Simulation summary

When Zr substituting for Ca in CaYS2 [P63/mmc] (1 in 8) is calculated with mBEEF (remark: doubtful: the average over energy may be far from the value at the Fermi level itself, and can even change the other way), the density of states within about 0.4 eV of the Fermi level is 0.351 states/eV per atom.

When a V_{Te}× center (site 1 of 4) in CdZnSeTe [P1] (supercell size: 32 atoms, reference: pure elements) is calculated with DFT-HSE06 (remark: doubtful: it includes the strain energy of another functional's geometry), the formation energy is 2.99 eV.

When the (100) surface plane of Ag-Al compound AgAl [C2/m] (t_film = 12.2 Å) is calculated with DFT-r2SCAN, the mean distance to the nearest neighbour is 2.740 Å, the distance between the film's outermost nuclei is 10.25 Å and the shortest distance between two atoms is 2.667 Å.

We ran DFT-HSE06 on the (11-20) surface plane of InGa4P2Sb3 [R3m] (t_film = 8.4 Å) and found that its electron affinity is 3.77 eV.